## Si vacancy near the interface of a SiO2 layer on 4H-SiC(1-100), at a depth of 1.9 Å in the 4H-SiC from interface 1, site bound to 4 C
HSE06 results
remark: one site in one model; the defect moves or rebonds away from this site; a broken-symmetry spin state; this method missed its lab check
effective correlation energy U_eff at charge state -1: -0.20 eV